Computed values

otherwise clean GaSb(110), reaction Al(CH3)2* → AlCH3* + CH3* (decomposition of an adsorbed fragment; the group's CH3 moves to a surface Ga atom that is bonded to its site, and its Al atom bonds to a surface Ga atom that is bonded to its site) at two bonded surface atoms (Ga-CH3 and Sb-Al(CH3)2), 1.58 nm² cell by transition-state theory on RPBE//r2SCAN+rVV10 (remark: r2SCAN+rVV10 missed its lab check on barriers; the surface rearranged as it relaxed) => log₁₀ of the first-order rate constant for crossing the barrier from the start of the path, in s⁻¹, at 400 °C 7.3, log₁₀ of the first-order rate constant for crossing the barrier from the start of the path, in s⁻¹, at 550 °C 8.2, log₁₀ of the first-order rate constant for crossing the barrier from the start of the path, in s⁻¹, at 700 °C 8.8
fluorine substituting for oxygen in amorphous indium zinc oxide with In:Zn = 5:1, at an O site originally bonded to Zn at 1.90 Å, In at 2.09 Å, In at 2.22 Å by HISS (remark: a learned potential made the glass; not checked against measurements; one site in one model) => Fermi level, counted upwards from the conduction band minimum, at which the ion takes two electrons and parts into a neutral O vacancy and a distant ion (charge +1) 1.64 eV
hydroxylated α-cristobalite SiO2(101) with 4.9 single silanols per nm², reaction O-GeCl3* + Sb(SiMe3)3 → O-GeCl2(Sb(SiMe3)2)* + SiMe3Cl (ligand swap with a co-reactant; following O-H* + GeCl4 → O-GeCl3* + HCl; the grafted Ge is bonded to one O of the surface), 1.63 nm² cell by ωB97M-V//r2SCAN+rVV10 (remark: not checked against measurements; that state lies past the path's highest saddle) => binding energy before reaction (negative if bound) -0.93 eV
TiSi [#62], free-standing (100) slab, 1.95 nm thick,, 24 atomic layers, both faces Ti-terminated and cut 0.86 Å above the next Si layer, 300 K, current along [010] by PBEsol on rescaled r2SCAN geometries (remark: not checked against measurements; very sensitive to the Fermi level) => ballistic conductance per unit width for a Fermi level shift of -0.2 eV 7.46 G₀/nm, ballistic conductance per unit width for a Fermi level shift of -0.1 eV 5.98 G₀/nm, ballistic conductance per unit width for a Fermi level shift of +0.1 eV 6.04 G₀/nm, ballistic conductance per unit width for a Fermi level shift of +0.2 eV 5.27 G₀/nm